First-principles data

When an a-Si0.8Sm0.2O1.9/GaN stack is calculated with r2SCAN with hybrid band edges (remark: a learned potential made the glass; 4f levels left out), the valence-band offset (GaN minus Si0.8Sm0.2O1.9) is 1.326 eV.
When Ca3Nb on amorphous SiO2 is calculated with r2SCAN with HSE06 band edges (remark: a learned potential made the glass; doubtful), the E_F − E_v at the interface is 6.209 eV.
We ran r2SCAN with dielectric-dependent hybrid r2SCAN band edges on an a-Si3N4/Si(100) stack (remark: this method missed its lab check) and found that its valence-band offset (Si minus Si3N4) is 2.29 eV and its internal photoemission barrier is 2.52 eV. In experiments on the interface of Si with Si3N4 (amorphous), the valence band offset is 1.7 eV (in size, film, both layers hydrogenated amorphous, approximate, XPS).
We ran r2SCAN with hybrid band edges on an a-In2O3/4H-SiC stack (remark: a learned potential made the glass) and found that its valence-band offset (4H-SiC minus In2O3) is 2.187 eV.
We ran r2SCAN with HSE06 band edges on the a-SiO2–FeW interface (remark: a learned potential made the glass; doubtful) and found that its E_F − E_v at the interface is 5.009 eV.
We ran r2SCAN with HSE06 band edges on the a-SiO2–Pt3Ta interface (remark: a learned potential made the glass; doubtful) and found that its E_F − E_v at the interface is 4.465 eV.
We ran r2SCAN with HSE06 band edges on the a-Al2O3–crystalline TaAlN2 interface, with 4.5 O/nm² at the interface (remark: a learned potential made the glass; doubtful) and found that its E_F − E_v at the interface is 4.343 eV.
We ran r2SCAN with HSE06 band edges on the a-HfO2–Ta interface (remark: a learned potential made the glass; doubtful) and found that its E_F − E_v at the interface is 4.132 eV.